Calculated properties

Li2PtF6 (lithium platinum fluoride) [P4_2/mnm] by r²SCAN → E_coh with spin-orbit coupling 3.87 eV per atom